First-principles data

[HSEsol] MgYRh4Sb2 (R-3m): mean density of states in a window of roughly ±0.2 eV centred on E_F = 0.394 states/eV per atom
[r²SCAN+rVV10+SOC] Cs2TaF2Br4 (C2/m), (110) facet, 18.3 Å film: mean density of states in a window of roughly ±0.2 eV centred on E_F = 0.525 states/eV per atom
[DFT-r2SCAN] AuCu3Sn2Bi2 (P3m1), (11-20) facet, 6.4 Å film (remark: doubtful): mean density of states in a window of roughly ±0.2 eV centred on E_F = 0.429 states/eV per atom
[WC] ScPd4Au5 (P-1), (001) facet, 12.1 Å film: mean density of states in a window of roughly ±0.2 eV centred on E_F = 0.348 states/eV per atom